Computed values

We ran LAK on r2SCAN geometries on an H atom (neighbours Ga at 1.71 Å (which has 3 O), In at 2.06 Å (5 O); nearest O at 2.65 and 2.79 Å) at an O vacancy holding one H (charge +1; as H on metal; the missing O was bonded to 2 In, 1 Ga and 1 Zn; nearest metals Ga at 2.0 Å, In at 2.0 Å, In at 2.5 Å, Zn at 2.8 Å and Zn at 3.5 Å) in reduced-density amorphous InGaZnO4 (ρ = 4.75 g cm⁻³) (remark: such values missed their lab check, which had only other elements; a learned potential made the glass) and found that its quadrupole coupling C_Q of ²H is 0.043 MHz and its field-gradient asymmetry η is 0.66.